Simulation summary

PET-OMat-S (machine-learned potential) run on half-Heusler HfNiPb finished: longitudinal sound speed in the polycrystalline material = 4.086 km/s, polycrystalline transverse sound velocity = 2.307 km/s, Debye characteristic temperature from elastic data = 282.0 K
MACE-MPA-0 (machine-learned potential) run on intermetallic LiMgPtSn (#216) finished: longitudinal sound speed in the polycrystalline material = 3.923 km/s, polycrystalline transverse sound velocity = 2.018 km/s, Debye characteristic temperature from elastic data = 261.2 K
PET-OMat-S (machine-learned potential) run on NiH (Fm-3m) finished: longitudinal sound speed in the polycrystalline material = 6.086 km/s, polycrystalline transverse sound velocity = 2.761 km/s, Debye characteristic temperature from elastic data = 499.2 K [experiment: Debye temperature 366 K]
PET-OMAD-S (machine-learned potential) run on K2TaVO6 (Fm-3m) finished: longitudinal sound speed in the polycrystalline material = 7.747 km/s, polycrystalline transverse sound velocity = 4.562 km/s, Debye characteristic temperature from elastic data = 663.4 K